Simulation summary

| compound | space group | case | theory | remark | result |
|---|---|---|---|---|---|
| polar orthorhombic (Pca21) HfO2 with La on 12.5% of the cation sites and compensating vacancies on 3.12% of the O sites, with the dopants filling adjacent cation planes in turn, normal to the polar phase's a axis | - | stress-free, Hf28La4O62 cell | HSE06 | not checked against measurements | lattice constant a 5.296 Å; lattice constant b 5.123 Å; lattice constant c 5.131 Å |
| AlN in the flat-layer P6_3/mmc-type hexagonal structure (planarity imposed), with Be on 25% and Ge on 25% of cation sites | - | fully relaxed, single Al24Be12Ge12N48 SQS | PBEsol | not checked against measurements | lattice constant a 3.186 Å; lattice constant c 4.384 Å |
| halite-type AlN with iron replacing 4.17% of the host cations | - | fully relaxed, single Al46Fe2N48 SQS | LDA | not checked against measurements | lattice constant a 4.007 Å |
| rock-salt MgO with 1 Ti for Mg and 1 Mg vacancy in 16 formula units | - | lowest arrangement found, stress-free, space group I4/mmm, pseudocubic axes a ≤ b ≤ c | PBEsol | not checked against measurements | lattice constant a 4.207 Å; lattice constant b 4.207 Å; lattice constant c 4.227 Å; volume per formula unit 18.70 Å³ |
| rutile TiO2 with 1 Ti replaced by Sc and 1 interstitial lithium in a supercell of 16 formula units | - | space group P1, lowest-energy configuration sampled, fully relaxed at zero pressure, a ≤ b in the parent rutile frame | LDA | not checked against measurements; the rutile cell can't hold a distortion that may lower it | lattice constant a 4.550 Å; lattice constant b 4.616 Å; lattice constant c 2.929 Å; volume per formula unit 30.76 Å³; largest deviation of a cell angle from 90° 0.2 degrees |
| TiAl | P4/mmm | L10 structure | PBEsol | - | lattice constant a 3.955 Å; lattice constant c 4.040 Å |
| ZnO, layered hexagonal, buckling suppressed by constraint, La dopant on 4.17% and compensating V_cation on 2.08% of cation sites | - | fully relaxed, single Zn45La2O48 SQS | PBEsol | not checked against measurements | lattice constant a 3.433 Å; lattice constant c 4.510 Å |
| strontium- and tin-codoped wurtzite AlN, with 25% and 25% of cation sites occupied, respectively | - | fully relaxed, single Al24Sr12Sn12N48 SQS | PBEsol | not checked against measurements | lattice constant a 3.435 Å; lattice constant c 5.397 Å |
| BaZrO3 in the perovskite structure with 1 Ga and 1 F substituting for Zr and O, respectively, per 8 f.u. | - | most stable configuration found, fully relaxed, P1 symmetry, pseudocubic a ≤ b ≤ c | LDA | not checked against measurements; its symmetry isn't settled | lattice constant a 4.106 Å; lattice constant b 4.107 Å; lattice constant c 4.162 Å; volume per formula unit 70.18 Å³; mean bond angle at the anions that join octahedra 172.4 degrees |
| zinc blende ZnS with Mg on 16.7% of the cation sites | - | stress-free, one quasi-random Zn40Mg8S48 cell | PBEsol | not checked against measurements | lattice constant a 5.405 Å |
| zinc blende BeO with Mg on 50% of the cation sites | - | stress-free, one quasi-random Be24Mg24O48 cell | r2SCAN+rVV10 | not checked against measurements | lattice constant a 4.174 Å |